Calculated properties

* BiSbSe3 in R3m, rhombohedral, neutral Se monovacancy (VSe) (next to 3 Sb), 35 atoms per supercell, pure elements as reference: PBE+D3(BJ) (remark: doubtful) formation energy 1.65 eV
* hexagonal Y2O3 (11-20) in P-3m1, trigonal, 9.2 Å slab: HSE06@PBE calculated smallest direct gap 4.147 eV; vs experiment: bulk Y2O3 (Ia-3): band gap = 5.6 eV (approximate)
* LiBi (110) in P4/mmm, tetragonal, 4.7 Å slab: AM05 density of states within about 0.2 eV of the Fermi level 0.428 states/eV per atom
* C15 NbCr2 in Fd-3m, neutral Nb vacancy, 24-atom cell: r²SCAN (remark: doubtful) density of states within about 0.4 eV of the Fermi level 0.827 states/eV per atom
* beta-NaFeO2-type LiGaS2 (100), 13.1 Å slab: PBEsol surface energy 0.55 J/m2
* In2Al3As3P2 in Imm2, orthorhombic: HSEsol (remark: doubtful: it includes the strain energy of another functional's geometry) energy of mixing from In2Al3P5 and In2Al3As5 in the Imm2 structure 3.437 meV/atom
* Pt6Si2Ge in P-6: PET-OMAD-S (machine-learned potential) formation energy -0.58 eV/atom
* Y4InN5 in Immm, (010) surface, 7.3 Å film: PBEsol ionization energy 3.52 eV
* Hf2ZrS6 in P-3m1, trigonal: PBE+D3(BJ) calculated widest gap near the Fermi level 0.737 eV, calculated gap between filled and empty levels 0.737 eV
* TiMoS3Se in P3m1, trigonal, neutral Se-on-S antisite (SeS) (site 2 of 3), cell size N_atoms = 24: r²SCAN+D3(BJ) (remark: doubtful) density of states within about 0.4 eV of the Fermi level 0.262 states/eV per atom
* HfTiGe2Si2 in F222, orthorhombic: PET-OMat-S (machine-learned potential) bulk modulus 121 GPa
* BiSbSeTe2 in R3m, rhombohedral, ultrathin sheet, 1 layer thick: LDA (remark: doubtful) ionization energy 5.28 eV
* CoAu (110) in P4/mmm, tetragonal, 7.8 Å slab: PBE work function 4.87 eV
* ordered Ge0.25Sn0.75O2 in Pmmm, orthorhombic: HSE06@PBE calculated band gap 2.15 eV
* PbSe in Cmcm, sheet, 3 layers: rev-vdW-DF2 mean distance to the nearest neighbour 2.839 Å, height between the outermost atoms 14.85 Å, mean spacing of the layers 6.001 Å
* Mg2TiSiO6 in Cm, neutral O vacancy (next to 1 Si), 30-atom cell: HSE06 (remark: doubtful) calculated widest gap near the Fermi level 1.923 eV